DFT-PBEsol run on Ag2ZnGa2S5 (space group Cm), -1% biaxial strain in the (001) plane finished: electron band mass = 0.14 m_0
DFT-PBEsol run on Pb3MoO6 (space group C2/m), -2% biaxial strain in the (001) plane finished: electron band mass = 0.61 m_0
r²SCAN+D3(BJ) run on C6H14S5 (space group C2), at 3 GPa finished: electron band mass = 1.06 m_0
DFT-r2SCAN run on ordered Ga0.875Al0.125N (space group Cm), at 6 GPa finished: electron band mass = 0.21 m_0